Calculated properties

## rock salt zinc oxide in Fm-3m
PET-OMat-S (machine-learned potential) results
Hill-averaged shear modulus GH: 56.66 GPa
Hill-averaged Young's modulus: 152.1 GPa
elastic stiffness coefficient c11: 206.1 GPa
elastic stiffness coefficient c12: 137.2 GPa
elastic stiffness coefficient c44: 79.07 GPa
Poisson's ratio νH in the Hill approximation: 0.342
expt.: ZnO (wurtzite, P63mc): Young's modulus = 124 GPa; ZnO (zincite, P63mc): shear modulus = 44.2 GPa (polycrystal, 298 K, 99% dense, ultrasonic interferometry), Poisson's ratio = 0.357 (polycrystal, 298 K, 99% dense, ultrasonic interferometry)

## Cd2SeTe in P-4m2
Stillinger-Weber (force field) results
Hill-averaged shear modulus GH: 24.34 GPa
Hill-averaged Young's modulus: 62.35 GPa
elastic stiffness coefficient c11: 80.79 GPa
elastic stiffness coefficient c12: 25.83 GPa
elastic stiffness coefficient c13: 34.88 GPa
elastic stiffness coefficient c33: 73.92 GPa

## strontium hafnate (SrHfO3) in Pm-3m, on the lattice of SrTiO3
DFT (PBE) results
Hill-averaged shear modulus GH: 138.1 GPa
Hill-averaged Young's modulus: 358.5 GPa
elastic stiffness coefficient c11: 617.8 GPa
elastic stiffness coefficient c12: 135.3 GPa
elastic stiffness coefficient c44: 93.35 GPa
expt.: unstrained SrHfO3 (orthorhombic perovskite, Pnma): shear modulus = 87.9 GPa (ceramic, 298 K, 91% dense, ultrasonic pulse-echo); unstrained SrHfO3 (perovskite, Pnma): Young's modulus = 220 GPa (polycrystal, 91% dense)

## BaO6PbZr2 in Pmm2
SevenNet-l3i5 (machine-learned potential) results
Hill-averaged shear modulus GH: 62.06 GPa
Hill-averaged Young's modulus: 159.7 GPa
Poisson's ratio νH in the Hill approximation: 0.287
polycrystalline longitudinal sound velocity: 5.554 km/s
transverse acoustic velocity vT in polycrystalline form: 3.036 km/s
Debye temperature from elastic wave velocities: 405.5 K

## C2SiTa in P3m1
PET-OMAD-S (machine-learned potential) results
Hill-averaged shear modulus GH: 80.02 GPa
Hill-averaged Young's modulus: 211.8 GPa
elastic stiffness coefficient c11: 346.0 GPa
elastic stiffness coefficient c12: 94.10 GPa
elastic stiffness coefficient c13: 143.4 GPa
elastic stiffness coefficient c33: 353.2 GPa

## V4CN3 in Cmmm
MACE-MPA-0 (machine-learned potential) results
Hill-averaged shear modulus GH: 103.1 GPa
Hill-averaged Young's modulus: 277.0 GPa
Poisson's ratio νH in the Hill approximation: 0.343
polycrystalline longitudinal sound velocity: 8.373 km/s
transverse acoustic velocity vT in polycrystalline form: 4.094 km/s
Debye temperature from elastic wave velocities: 665.7 K

## As3In4Sb in P-43m
DFT-LDA results
Hill-averaged shear modulus GH: 25.87 GPa
Hill-averaged Young's modulus: 67.18 GPa
elastic stiffness coefficient c11: 78.37 GPa
elastic stiffness coefficient c12: 44.16 GPa
elastic stiffness coefficient c44: 34.14 GPa
Poisson's ratio νH in the Hill approximation: 0.298

## MgZnO2 in R-3m
DFT (PBEsol) results
Hill-averaged shear modulus GH: 85.97 GPa
Hill-averaged Young's modulus: 221.3 GPa
E − E(Cm): -1.03 meV per atom

## CTaV in P3m1
PET-OMat-S (machine-learned potential) results
Hill-averaged shear modulus GH: 93.35 GPa
Hill-averaged Young's modulus: 245.5 GPa
elastic stiffness coefficient c11: 406.1 GPa
elastic stiffness coefficient c12: 127.2 GPa
elastic stiffness coefficient c13: 131.1 GPa
elastic stiffness coefficient c33: 397.0 GPa

## VTaNbO6 in C2/m
SevenNet-0 (machine-learned potential) results
Hill-averaged shear modulus GH: 58.88 GPa
Hill-averaged Young's modulus: 158.0 GPa
Poisson's ratio νH in the Hill approximation: 0.342
polycrystalline longitudinal sound velocity: 6.167 km/s
transverse acoustic velocity vT in polycrystalline form: 3.025 km/s
Debye temperature from elastic wave velocities: 441.0 K

## Ge4SSeTe2 in P2/m
PET-OMat-S (machine-learned potential) results
Hill-averaged shear modulus GH: 30.62 GPa
Hill-averaged Young's modulus: 76.08 GPa
Poisson's ratio νH in the Hill approximation: 0.242
polycrystalline longitudinal sound velocity: 4.002 km/s
transverse acoustic velocity vT in polycrystalline form: 2.333 km/s
Debye temperature from elastic wave velocities: 266.3 K

## Cd4Hg3SeTe6 in Cm
PET-MAD-S 1.6 (machine-learned potential) results
Hill-averaged shear modulus GH: 12.34 GPa
Hill-averaged Young's modulus: 33.52 GPa